transition-state theory on r2SCAN+rVV10 run on distorted bare cubic TaN(100) surface, MoCl5 adsorbed on a full inhibitor layer of 3-hexyne (bound by hexyne → C6H9* + ½ H2; 3.2 per nm²), 10 Pa gas pressure, 1.54 nm² cell (remark: not checked against measurements; each molecule is taken to wait as the bound ion; the adsorbed precursor is ionized, so this holds only at about one per cell; the ideal slab's distortion is peculiar to this cell; with estimated vibrations) finished: log10(θ) at adsorption-desorption equilibrium for the intact molecule, 400 °C, reactions ignored = -0.5